Simulation summary

When the neutral antimony vacancy (VSb) in Ag3K3Sb2 [R-3m] (32-atom cell) is calculated with DFT (r2SCAN), the mean outward displacement of first-shell atoms from the defect site is 0.059 Å and the displacement d_max of the most displaced host atom is 0.295 Å.

When a neutral selenium-on-tellurium antisite defect (SeTe) in SnPb2Se2Te [P3m1] (24-atom cell) is calculated with hybrid DFT (HSE06), the mean outward displacement of first-shell atoms from the defect site is -0.078 Å and the displacement d_max of the most displaced host atom is 0.143 Å.

When a neutral Ag vacancy in rock-salt AgBr [Fm-3m] (32-atom cell) is calculated with DFT (r2SCAN), the mean outward displacement of first-shell atoms from the defect site is 0.072 Å and the displacement d_max of the most displaced host atom is 0.072 Å.

We ran DFT (r2SCAN) on a neutral In vacancy (8-fold site) in In5GaF8 [I-4] (28-atom cell) and found that its mean outward displacement of first-shell atoms from the defect site is 0.093 Å and its displacement d_max of the most displaced host atom is 0.572 Å.

When a neutral yttrium-on-barium antisite defect (YBa) in Bi4Ag3YBa2 [P-4m2] (30-atom cell) is calculated with DFT (r2SCAN), the mean outward displacement of first-shell atoms from the defect site is -0.026 Å and the displacement d_max of the most displaced host atom is 0.129 Å.

When the neutral arsenic vacancy (VAs) in ordered In0.25Al0.75P0.75As0.25 [Cm] (48-atom cell) is calculated with DFT (r2SCAN), the mean outward displacement of first-shell atoms from the defect site is -0.203 Å and the displacement d_max of the most displaced host atom is 0.302 Å.

When a neutral selenium-on-sulfur antisite defect (SeS) (site 3 of 3) in GaAsS3Se [P1] (36-atom cell) is calculated with DFT (r2SCAN), the mean outward displacement of first-shell atoms from the defect site is 0.045 Å and the displacement d_max of the most displaced host atom is 0.076 Å.

We ran DFT (r2SCAN) on a neutral Hf-on-Sb antisite in Hf5CuSb3 [P63/mcm] (36-atom cell) and found that its mean outward displacement of first-shell atoms from the defect site is 0.022 Å and its displacement d_max of the most displaced host atom is 0.179 Å.

We ran DFT (r2SCAN) on the neutral tellurium vacancy (VTe) (site 6 of 6) in Hg2BeTe3 [P3m1] (36-atom cell) and found that its mean outward displacement of first-shell atoms from the defect site is -0.342 Å and its displacement d_max of the most displaced host atom is 2.796 Å.

We ran DFT (r2SCAN) on a neutral S vacancy (next to 5 Ca and 1 Sr) in SrCa4S5 [C2/m] (30-atom cell) and found that its mean outward displacement of first-shell atoms from the defect site is -0.005 Å and its displacement d_max of the most displaced host atom is 0.055 Å.

When a neutral Bi vacancy in In2PBi [I-42d] (32-atom cell) is calculated with DFT (r2SCAN), the mean outward displacement of first-shell atoms from the defect site is -0.321 Å and the displacement d_max of the most displaced host atom is 0.345 Å.

We ran DFT (r2SCAN) on the neutral barium vacancy (VBa) (14-fold site) in Mg7Ba6 [R-3m] (26-atom cell) and found that its mean outward displacement of first-shell atoms from the defect site is -0.209 Å and its displacement d_max of the most displaced host atom is 0.940 Å.